{"formula": "amorphous In-Ga-Zn oxide (In:Ga:Zn = 3:2:1)", "case": "In atom (with a share of the trapped electrons; neighbours O at 2.15, 2.31, 2.32, 2.51, 2.55 and 2.65 Å; nearest metal In at 2.95 Å; 2.65 Å from the defect) at interstitial H (charge -1; as a hydroxyl; nearest metals Ga at 2.4 Å, Ga at 2.5 Å, Zn at 2.5 Å, In at 2.7 Å and In at 2.7 Å)", "xc": "LAK ΔSCF on r²SCAN geometries", "remark": "not checked against measurements; a learned potential made the glass; it may ionize in a larger cell; metals trap two of the electrons, and in HSE06 such forms are almost never as stable as charge +1; without the cell's charged background, about 0.2 eV higher per unit of positive charge", "core-level In 3d binding-energy shift (relative to its element's mean in the defect-free film) [eV]": -0.45}
{"formula": "HCOOH* → COOH* + H* on Ru(0001) already carrying 5.9 × 10¹⁴ O adatoms/cm²", "case": "1.02 nm² cell", "xc": "r²SCAN+rVV10//rev-vdW-DF2", "remark": "the same calculation in rev-vdW-DF2 missed its lab check on clean surfaces' barriers; the barrier may be too high, as the path starts above the reactants' lowest state", "activation barrier from the adsorbed reactant [eV]": 0.77, "reverse activation barrier from the separately adsorbed products [eV]": 0.90, "energy of the transition state less that on the clean surface, both relative to the gas [eV]": 0.53}
{"formula": "interstitial Y in a-Si:H with 10 at.% H", "case": "charge +1, mean over cells", "xc": "r²SCAN", "remark": "a learned potential made the glass; a saddle is unconfirmed", "net spin moment (at the transition state of migration) [μB]": 0.0, "distance from Y to its nearest atom (at the transition state of migration) [Å]": 2.58, "strain energy of the glass (at the transition state of migration) [eV]": 2.53}
{"formula": "(2×1)-reconstructed Si(001) with all other surface sites left bare", "case": "loss peak (mostly the Sn-H stretch of SnH bonded to three Si) in the infrared difference spectrum (after less before, reacting groups only, field normal to the surface, 20 cm-1 line width) of the step H* + H* → H2(g) (at the two atoms of one dimer (Si-H and Sn-H)), 2.4 nm² cell", "xc": "r²SCAN+rVV10", "remark": "the product may have lower forms", "harmonic wavenumber [cm-1]": 1877}
{"formula": "cubic diamond (carbon)", "case": "(Va_C + Al_C) complex, charge 0, spin 1/2, about Cs symmetry", "xc": "DD-PBE0 on HSE06 geometries", "net spin on all the Al atoms [electrons]": 0.02, "net spin on all the C atoms [electrons]": 0.98}
{"formula": "RuSi (ruthenium monosilicide)", "sg": "Pm-3m", "case": "germanium diffusing by the vacancy mechanism, on Si's site, paired with a vacancy of Si", "xc": "r²SCAN", "remark": "not checked against measurements", "solute-vacancy binding energy (positive if they attract) [eV]": 0.09}
{"formula": "aqueous conversion of [Cd(C2H8N2)(OH)(H2O)3]⁺ (octahedral, singlet, ligand bound by 2 amine N) to [Cd(C2H8N2)(OH)(H2O)2]⁺ (trigonal bipyramidal, singlet, ligand bound by 2 amine N)", "case": "balanced by liquid water; ligand, in any protonation state: ethylenediamine", "xc": "ωB97M-V/SMD//B3LYP-D4 with 12 explicit outer waters and a learned potential's vibrations", "remark": "not checked against measurements; unsure by about 10 kJ/mol", "standard Gibbs energy change at 25 °C [kJ/mol]": 21.0}
{"formula": "GaP (gallium monophosphide)", "case": "Sb_Ga, charge -1, spin 1/2, about C3v symmetry, nucleus: Ga with 4 P at 2.36 Å, 8.34 Å from the atom with the most spin, mean of 3 alike", "xc": "HSE06", "remark": "the isotropic part lacks core polarization", "principal ⁶⁹Ga hyperfine value (smallest in size) [MHz]": 32.9, "principal ⁶⁹Ga hyperfine value (middle in size) [MHz]": 33.1, "principal ⁶⁹Ga hyperfine value (largest in size) [MHz]": 36.9}
{"formula": "PtAl", "sg": "P2₁3", "case": "free-standing 0.73 nm thick (100) film, 6 atomic layers, both faces Al/Pt-terminated and cut 0.92 Å above the next Al/Pt layer, with 4.2 Cl atoms/nm² adsorbed in an ordered layer on the top face", "xc": "RPBE on rescaled r²SCAN geometries", "remark": "this method missed its lab check on elements' work functions", "work function (mean of the top and bottom faces) [eV]": 5.02}
{"formula": "Hf-site Si near the a-HfO₂/a-InGa₃Zn₂O₈ interface", "case": "0.8 Å into the amorphous HfO2 from interface 2, at a site bonded to 6 O", "xc": "r²SCAN", "remark": "one site in one model; shallow levels aren't counted", "stable charge across the gap of amorphous InGa3Zn2O8 [e]": 0.00}
{"formula": "gaseous HfCp2Me2", "case": "name: bis(cyclopentadienyl)dimethylhafnium", "xc": "G0W0@ωB97X-D3(BJ)//ωB97X-D3(BJ)", "remark": "not checked against measurements", "binding energy of occupied level 7 (counted from the highest, with levels of like energy grouped) [eV]": 13.2, "binding energy of occupied level 8 (counted from the highest, with levels of like energy grouped) [eV]": 13.3, "binding energy of occupied level 9 (counted from the highest, with levels of like energy grouped) [eV]": 13.9, "binding energy of occupied level 10 (counted from the highest, with levels of like energy grouped) [eV]": 14.0, "binding energy of occupied level 11 (counted from the highest, with levels of like energy grouped) [eV]": 17.6, "binding energy of occupied level 12 (counted from the highest, with levels of like energy grouped) [eV]": 18.1}
{"formula": "ZnO (zinc monoxide)", "sg": "P6₃mc", "case": "Zn vacancy at the perfect basal screw dislocation, Burgers vector 1/3⟨11-20⟩, line along ⟨11-20⟩, core structure: shuffle set, in the middle of a six-membered ring, one defect per 12.9 Å of line", "xc": "dielectric-dependent r²SCAN hybrid on r²SCAN geometries", "remark": "the same calculation in r2SCAN missed its lab check in Si", "binding energy to the dislocation (positive if they attract, charge -2) [eV]": 1.02}
{"formula": "Al₂Ti", "sg": "Cmmm", "case": "antisite disorder, long-range order parameter 0.74, where 1 is ordered and 0 random, begun with parallel moments, atoms at rest, averaged over directions, two spin channels in parallel", "xc": "PBEsol + Kubo-Greenwood", "remark": "not checked against measurements; spin mixing could raise it; relaxed without spin", "residual resistivity [μΩ cm]": 144}
{"formula": "GaN(0001):F (3 F per 4 top Ga) + 1.9 HF nm⁻²", "case": "1.05 nm² cell", "xc": "r²SCAN+rVV10", "remark": "a rebuilt layer, which a real surface needn't reach; the polar slab has an unscreened field", "highest occupied level of the slab's upper half (relative to vacuum) [eV]": -7.63, "lowest unoccupied level of the slab's upper half (relative to vacuum) [eV]": -5.10}
{"formula": "(Ba, Nb) co-doped monoclinic HfO₂ (P21/c) with 3.12% Ba and 6.25% Nb on the cation sites", "case": "stress-free, one quasi-random Hf29Nb2BaO64 cell", "xc": "r²SCAN+rVV10", "remark": "not checked against measurements", "energy relative to the polar Pca21 phase [meV per formula unit]": -35.3}
{"formula": "Rh (metallic rhodium)", "sg": "Fm-3m", "case": "cleavage through a sheet of Sn on Rh sites in the (111) plane, 4.0 Sn per nm² or 1 per 4 primitive cells of the plane, neutral cell, cut between atomic planes 2.19 Å apart", "xc": "r²SCAN+rVV10 on r²SCAN geometries", "remark": "not checked against measurements", "relaxed work of separation (both faces together) [J/m²]": 4.49}
{"formula": "fluorinated bixbyite Y2O3(111), with 3.1 F per nm²", "case": "reaction YH* + F* + SiH4(g) → YH2* + SiH3F(g) at a top Y atom (originally bonded to 3 O and 3 F), 1.94 nm² cell", "xc": "ωB97M-V//r²SCAN+rVV10", "remark": "not checked against measurements", "reaction energy of the ligand's uptake [eV]": 1.28}
{"formula": "chlorine interstitial defect in amorphous In-Ga-Zn oxide of metal composition In:Ga:Zn = 1:1:2", "xc": "HSE06", "remark": "a learned potential made the glass; not checked against measurements; a lower hop is often missed; one hop doesn't show how mobile it is", "standard deviation over sites of the lowest single-hop barrier (charge -1, Cl moves to another place) [eV]": 0.53}
{"formula": "cubic scandium(III) oxide", "sg": "Ia-3", "case": "(Va_Sc + Va_O) complex, charge -3, on the Sc site with 6 O at 2.12 Å, atom: Sc with 5 O at 2.06 to 2.22 Å, 2.1 Å from the defect", "xc": "r²SCAN ΔSCF", "remark": "such values missed their lab check, which had only other elements", "core-level Sc 2p binding-energy shift (relative to the same site in the perfect crystal) [eV]": -2.38, "core-level Sc 2p binding-energy shift (relative to the mean over Sc's sites in the perfect crystal) [eV]": -2.41, "initial-state part of the Sc 2p shift (relative to the same site in the perfect crystal) [eV]": -1.24, "final-state (screening) part of the Sc 2p shift (relative to the same site in the perfect crystal) [eV]": -1.14}
{"formula": "ordered Hf₀.₅Zr₀.₅O₂", "sg": "Pc", "case": "(Ta_Hf + Al_Hf) complex, polar orthorhombic phase, Hf and Zr in alternate (001) planes, charge -1, spin 1/2, about C1 symmetry, nucleus: Zr with 7 O at 2.08 to 2.29 Å, 3.39 Å from the atom with the most spin", "xc": "PBEsol on HSE06 geometries", "remark": "not checked against measurements", "quadrupole coupling eQVzz/h of ⁹¹Zr [MHz]": 31.4}
{"formula": "OH-functionalized amorphous SiO₂ (4.1 groups/nm²)", "case": "reaction O-H* + O-Nb(NtBu)(NEt2)2* → (O)2Nb(NtBu)(NEt2)* + HNEt2 (later ligand exchange; following O-H* + Nb(NtBu)(NEt2)3 → O-Nb(NtBu)(NEt2)2* + HNEt2; the grafted Nb is bonded to one O of the surface), 1.45 nm² cell", "xc": "HSE06-D3(BJ)//r²SCAN+rVV10", "remark": "r2SCAN+rVV10 missed its lab check on barriers; may be largely strain; one patch of a glass that a learned potential made", "activation barrier (from the start of the path) [eV]": 0.37, "reverse barrier (from the adsorbed products) [eV]": 0.58, "overall barrier (largest rise from any state to a later one, desorption included) [eV]": 0.51}
{"formula": "amorphous In-Ga-Zn oxide (In:Ga:Zn = 1:4:1)", "case": "O atom (bonded to 1 In, 1 Ga and 1 Zn at 1.81 to 2.01 Å), defect-free, quenched sample 3", "xc": "HSE06 on r²SCAN geometries", "remark": "such values missed their lab check; a learned potential made the glass", "quadrupole coupling C_Q of ¹⁷O [MHz]": 5.49}
{"formula": "the reaction MoBr4* → MoBr3* + Br* on Si-terminated tetragonal MoSi2(112) precovered with 4.0 N(CH3)2 per nm²", "case": "1.24 nm² cell", "xc": "RPBE//rev-vdW-DF2", "remark": "the surface itself rearranges; the layer rearranges into a higher form than its reference, and a lower one may exist; the path may rise further; only an estimate, as no saddle converged", "energy of the transition state relative to the gas-phase reactant [eV]": 4.10}
{"formula": "Sb adatom on W(211)", "xc": "transition-state theory on r²SCAN+rVV10 with PBEsol's prefactor", "remark": "this method missed its lab check on barriers; the program warned about an electronic state; the slab's magnetism may be an artefact", "rate per path of hopping in the easiest direction (25 °C) [s⁻¹]": 44000, "rate per path of hopping in the easiest direction (100 °C) [s⁻¹]": 1.4e+06, "rate per path of hopping in the easiest direction (250 °C) [s⁻¹]": 7.7e+07, "rate per path of hopping in the easiest direction (400 °C) [s⁻¹]": 7.1e+08}